{"formula": "R-3m NaLuS2(10-14) on P3121 Te(10-10)", "xc": "r2SCAN+rVV10 with HSE06 band edges", "valence offset (film less substrate) [eV]": -1.30, "conduction offset (film less substrate) [eV]": 1.53}
{"formula": "AgI (100) (F4̄3m)/AgInTe₂ (001) (I4̄2d) junction, coincidence cell 2", "xc": "HSE06 hybrid DFT", "remark": "not checked against measurements", "valence offset (film less substrate) [eV]": -0.37, "conduction offset (film less substrate) [eV]": 1.10}
{"formula": "P63mc GaN(11-20) on Pbcn MgNb2O6(100)", "xc": "r2SCAN+rVV10 with HSE06 band edges", "valence offset (film less substrate) [eV]": 1.99, "conduction offset (film less substrate) [eV]": 0.01}
{"formula": "CaF₂ (110) (Fm3̄m)/Ag₂GeO₃ (001) (P2₁2₁2₁) junction", "xc": "r2SCAN+rVV10 with HSE06 band edges", "valence offset (film less substrate) [eV]": -3.83, "conduction offset (film less substrate) [eV]": 4.42}